At the ωB97X-D3(BJ) level, the Al(CH3)2Cl·CH3CH(CH3)OH adduct preceding gas-phase protolysis to Al(CH3CH(CH3)O)(CH3)Cl and CH4 (S = 0) shows a Al-C distance (bond that the reaction breaks) of 1.96 Å, a Al-C Mayer bond order (bond that the reaction breaks) of 1.06, a H-O distance (bond that the reaction breaks) of 0.97 Å, a H-O Mayer bond order (bond that the reaction breaks) of 0.93, a Al-O distance (bond that the reaction forms) of 1.96 Å and a Al-O Mayer bond order (bond that the reaction forms) of 0.48.